First-principles data

We ran r²SCAN+U on Rb3SrNi2F9 (space group P-3m1) and found that its electron mass m* in the basal (ab) plane is 17 m₀.

We ran r2SCAN on BaSbO(BO3) (space group Pnma) and found that its electron effective mass along c is 0.72 m₀, its conduction-band effective mass along b is 0.86 m₀ and its effective electron mass in the a direction is 1.9 m₀.

We ran r2SCAN on NaNpO4 (space group Cmmm) and found that its electron effective mass along c is 2.8 m₀ and its conduction-band effective mass along b is 39 m₀.

When Rb3LaCe2Se6 (space group C2/m) is calculated with r²SCAN+rVV10, the effective electron mass in the a direction is 15 m₀ and the conduction-band effective mass along b is 15 m₀.

When NaAg2YF6 (space group C2/m) is calculated with r2SCAN, the electron effective mass in a direction tilted 4 degrees from the c axis is 0.53 m₀, the conduction-band effective mass along b is 0.58 m₀ and the mn* at 4° to the bc-plane normal is 0.63 m₀.

When K3Sc3ZrS8 (space group R-3m) is calculated with r2SCAN, the electron mass m* in the basal (ab) plane is 0.74 m₀ and the electron effective mass along c is 1.5 m₀.

We ran r²SCAN+U on YFeO4 (space group I41/amd) and found that its electron mass m* in the basal (ab) plane is 2.2 m₀ and its electron effective mass along c is 1.6 m₀.

When PrCo(CN)6 (space group P63/mmc) is calculated with r2SCAN, the electron mass m* in the basal (ab) plane is 1.7 m₀ and the electron effective mass along c is 1.5 m₀.

We ran r2SCAN on Ba3(BO3)P (space group P63/mmc) and found that its electron mass m* in the basal (ab) plane is 1.6 m₀ and its electron effective mass along c is 0.60 m₀.

We ran r²SCAN+rVV10 on C7H3CdNO4 (space group P21/c) and found that its conduction-band effective mass along b is 7.4 m₀, its electron effective mass in a direction tilted 13 degrees from the c axis is 14 m₀ and its mn* at 13° to the bc-plane normal is 20 m₀.

We ran r2SCAN on α-Sr3(PO4)2 (space group R-3m) and found that its electron mass m* in the basal (ab) plane is 0.46 m₀ and its electron effective mass along c is 0.54 m₀.

When FrGdMo2O8 (space group P2/c) is calculated with r²SCAN+U, the conduction-band effective mass along b is 2.2 m₀, the electron effective mass along c is 2.4 m₀ and the electron effective mass perpendicular to the bc plane is 36 m₀.

We ran r²SCAN+U on MnCl2F (space group C2/m) and found that its electron effective mass in a direction tilted 30 degrees from the c axis is 0.47 m₀, its conduction-band effective mass along b is 1.2 m₀ and its electron effective mass along an axis tilted 25 degrees from [101] is 1.5 m₀.

We ran r²SCAN+U on Fe2VO3(PO4) (space group Cm) and found that its conduction-band effective mass along b is 3.8 m₀, its effective mass of electrons at an angle of 4° to the crystallographic a axis is 7.8 m₀ and its electron mass 4° off the ab-plane normal is 40 m₀.

We ran r²SCAN+rVV10 on CsLiPaTe3 (space group P21/m) and found that its conduction-band effective mass along b is 9.7 m₀.

When KCoMnCl5 (space group C2/c) is calculated with r²SCAN+U+rVV10, the conduction-band effective mass along b is 22 m₀ and the effective mass of electrons at an angle of 15° to the crystallographic a axis is 36 m₀.

We ran r²SCAN+rVV10 on Na2TeCl6 (space group R-3) and found that its electron mass m* in the basal (ab) plane is 5.3 m₀ and its electron effective mass along c is 3.3 m₀.

We ran r²SCAN+U on Li2Ti2(PO4)3 (space group Pbcn) and found that its electron effective mass along c is 8.3 m₀, its conduction-band effective mass along b is 14 m₀ and its effective electron mass in the a direction is 28 m₀.

When YVRh2Sb2 (space group Pmn21) is calculated with r2SCAN, the effective electron mass in the a direction is 1.1 m₀, the electron effective mass along c is 1.2 m₀ and the conduction-band effective mass along b is 13 m₀.

We ran r2SCAN on ZrGe2O6 (space group P-31m) and found that its electron mass m* in the basal (ab) plane is 0.97 m₀ and its electron effective mass along c is 1.3 m₀.

We ran r2SCAN on CuReF6 (space group P-1) and found that its electron effective mass along an axis tilted 17 degrees from [10−1] is 2.2 m₀ and its electron effective mass along an axis tilted 22 degrees from [101] is 5.6 m₀.

When KLaGeSe4 (space group P21) is calculated with r²SCAN+rVV10, the conduction-band effective mass along b is 0.46 m₀, the effective mass of electrons at an angle of 8° to the crystallographic a axis is 1.4 m₀ and the electron mass 8° off the ab-plane normal is 7.0 m₀.

When Cs2Li2SiS4 (space group P-1) is calculated with r²SCAN+rVV10, the effective mass of electrons at an angle of 18° to the crystallographic a axis is 0.45 m₀, the electron mass 14° off the ab-plane normal is 0.50 m₀ and the effective mass of electrons at an angle of 12° to the crystallographic b axis is 1.2 m₀.

When AgCu(SeO4)2 (space group P-1) is calculated with r2SCAN, the effective mass of electrons at an angle of 19° to the crystallographic b axis is 1.9 m₀ and the electron effective mass in a direction tilted 14 degrees from the c axis is 12 m₀.